r²SCAN gives O-site C in monoclinic ordered Hf₀.₅Zr₀.₅O₂ in Pc (an ordered alloy, in its lowest form at each charge) (remark: not checked against measurements) a (2+/3+) triple donor level above the valence band of 2.16 eV, a pressure coefficient of the (+3/+2) transition level relative to the valence band maximum of -13 meV/GPa and a shift per unit pressure of the (+3/+2) trap depth measured from the conduction band edge, E_C − E_T of 26 meV/GPa. DD-r2SCAN predicts that O-site S in monoclinic ZrO₂ (on the O site with 3 Zr neighbours at a mean 2.09 Å, net spin 0 μB at charge +2 and 1 μB at charge +1) (remark: it has rearranged away from the named sites; one charge is never the lowest (negative U)) has a (+/2+) double donor level above the valence band of 2.99 eV and a (+/2+) double donor level below the conduction band of 3.02 eV. HSE06 on r2SCAN geometries gives an isolated Mg atom dissolved in bond-switching-generated amorphous SiO₂ of standard density (mean over cells' lowest sites) (remark: not checked against measurements; the glass is a bond-switching model) a (0/2+) transition level above the valence band of 4.39 eV. HSE06 gives an adatom of W on free-standing monolayer WS2 (2H) under 2% biaxial compression (remark: the same atoms are lower as another defect; a charge is only barely stable; such values missed their lab check) an acceptor ionization energy (−/0) of 2.55 eV, a (−/0) acceptor level below the conduction band of 0.00 eV and an ε(0/-1) vs. vacuum of -3.49 eV. G0W0@r2SCAN + r2SCAN+rVV10 relaxation energies gives Sb on Mo's site in 2H-MoTe2 in P63/mmc (remark: a charge may not be stable; not converged with the cell's size; not checked against measurements) an acceptor ionization energy (−/0) of 0.41 eV and a (2−/−) double acceptor level above the valence band of 1.01 eV. DD-RSH-CAM predicts that Ru on Al's site in ScAl7N8 in Cm (an ordered alloy, on the 2a site with 4 N neighbours at a mean 1.91 Å) (remark: less sure for a partly filled d or f shell) has a (2−/−) double acceptor level above the valence band of 4.60 eV and a (2−/−) double acceptor level below the conduction band of 1.42 eV. DD-RSH-CAM predicts that Gd on B's site in h-BN in P63/mmc (remark: a charge may not be stable; 4f levels left out) has a (+/2+) double donor level above the valence band of 0.15 eV and a (+/2+) double donor level below the conduction band of 6.58 eV. HSE06 predicts that Y-site Ba in cubic Y₂O₃ (on the 8a site with 6 O neighbours at a mean 2.28 Å) (remark: the host's gap may be too narrow; not checked against measurements) has a (0/+) donor level above the valence band of 0.51 eV, a donor ionization energy (0/+) of 5.14 eV, an acceptor ionization energy (−/0) of 0.76 eV and a (−/0) acceptor level below the conduction band of 4.89 eV. DD-r2SCAN gives Be-site B in wurtzite BeO in P6₃mc (in its lowest form at each charge) (remark: not checked against measurements) a (−/+) transition level above the valence band of 8.82 eV, a pressure coefficient of the (+1/-1) transition level relative to the valence band maximum of 24 meV/GPa and a shift per unit pressure of the (+1/-1) trap depth measured from the conduction band edge, E_C − E_T of 27 meV/GPa. HISS predicts that Ir at an interstitial site in monoclinic HfO₂ (net spin 1 μB at charge +4 and 0 μB at charge +3) (remark: an unsure charge correction; this method missed its lab check) has a (3+/4+) transition level above the valence band of 1.21 eV and a (3+/4+) transition level below the conduction band of 5.37 eV. DD-RSH-CAM gives Fe on Si's site in β-Si3N4 in P63/m (remark: not converged with the cell's size; less sure for a partly filled d or f shell; a charge may not be stable; the carriers may be the host's own; this method missed its lab check) a (+/2+) double donor level above the valence band of 0.17 eV and a (+/2+) double donor level below the conduction band of 6.71 eV. r2SCAN+rVV10 predicts that N interstitial impurity inside a free-standing octahedral (1T) SnSe₂ monolayer (remark: the same atoms are lower as another defect; such values missed their lab check) has a (+/2+) double donor level above the valence band of -0.41 eV, a (+/2+) double donor level below the conduction band of 1.52 eV, an ε(+2/+1) vs. vacuum of -6.75 eV, a (0/+) donor level above the valence band of 0.01 eV, a donor ionization energy (0/+) of 1.09 eV and an ε(+1/0) vs. vacuum of -6.33 eV. HSE06 gives a single Ag atom adsorbed on a suspended 2H-MoSe₂ monolayer (remark: such values missed their lab check) a (0/+) donor level above the valence band of 0.95 eV, a donor ionization energy (0/+) of 1.02 eV and an ε(+1/0) vs. vacuum of -4.77 eV. HSE06 predicts that Cr on Mo's site beside O on S's site in free-standing monolayer 2H-MoS2 (remark: such values missed their lab check) has a (0/+) donor level above the valence band of -0.08 eV, a donor ionization energy (0/+) of 2.30 eV, an ε(+1/0) vs. vacuum of -6.45 eV, an acceptor ionization energy (−/0) of 1.62 eV, a (−/0) acceptor level below the conduction band of 0.60 eV and an ε(0/-1) vs. vacuum of -4.75 eV. DD-r2SCAN gives Si-site vanadium in alpha-quartz SiO₂ in P3₂21 (net spin 1 μB at charge 0 and 2 μB at charge -1) an acceptor ionization energy (−/0) of 5.96 eV and a (−/0) acceptor level below the conduction band of 4.62 eV. r2SCAN with HSE06 band edges gives a substitutional Mo atom in cubic diamond (C) (remark: not converged with the cell's size; less sure for a partly filled d or f shell; the host's gap may be too narrow) an acceptor ionization energy (−/0) of 4.11 eV and a (−/0) acceptor level below the conduction band of 1.19 eV. HSE06 gives O-site P in c-In₂O₃ (remark: the host's gap may be too narrow; not checked against measurements) a (+/3+) transition level above the valence band of 2.15 eV and a (+/3+) transition level below the conduction band of 0.45 eV. HSE06 on r2SCAN geometries predicts that an extra Ru atom in hydrogenated amorphous silicon, with 10% H (mean over cells' lowest sites) (remark: not checked against measurements; a learned potential made the glass; an electronic state is unsure; charge or spin leaves the guest in some cells) has a (0/+) donor level above the valence band of 0.18 eV. r2SCAN with HSE06 band edges predicts that B at an interstitial site in monoclinic ordered In₀.₁₂₅Al₀.₈₇₅N in Cm (an ordered alloy) (remark: a lower state may be missing; an unsure finite-size correction; the host's gap may be too narrow) has a (2+/3+) triple donor level above the valence band of 2.30 eV and a (2+/3+) triple donor level below the conduction band of 2.23 eV. HISS gives O-site P in alpha-Al₂O₃ in R-3c (net spin 0 μB at charge +5 and 1 μB at charge +4) (remark: it has rearranged away from the named sites; an unsure charge correction; this method missed its lab check) a (4+/5+) transition level above the valence band of 2.74 eV and a (4+/5+) transition level below the conduction band of 6.70 eV. dielectric-dependent range-separated hybrid r2SCAN predicts that freestanding 1T-ZrS₂ monolayer with one Zr adatom (remark: such values missed their lab check) has a (+/2+) double donor level above the valence band of 1.41 eV, a (+/2+) double donor level below the conduction band of 1.45 eV, an ε(+2/+1) vs. vacuum of -6.10 eV, a (0/+) donor level above the valence band of 1.82 eV, a donor ionization energy (0/+) of 1.04 eV and an ε(+1/0) vs. vacuum of -5.69 eV. G0W0@r2SCAN + r2SCAN relaxation energies predicts that Zr-site vanadium in rhombohedral ordered PbZr₀.₅Ti₀.₅O₃ in R3m (remark: less sure for a partly filled d or f shell; the host's gap is unsure; not converged with the cell's size; not checked against measurements) has a (0/+) donor level above the valence band of 2.23 eV. r2SCAN with HSE06 band edges predicts that Ge on C's site in 4H-SiC in P63mc (on the 2b site with 4 Si neighbours at a mean 1.88 Å) (remark: the host's gap may be too narrow) has a (0/+) donor level above the valence band of 0.65 eV and a donor ionization energy (0/+) of 2.49 eV. DD-RSH-CAM gives Al-site Y in monoclinic Al₇BN₈ in Cm (an ordered alloy, on the 4b site with 4 N neighbours at a mean 1.90 Å) a (2+/3+) triple donor level above the valence band of 1.22 eV and a (2+/3+) triple donor level below the conduction band of 4.69 eV.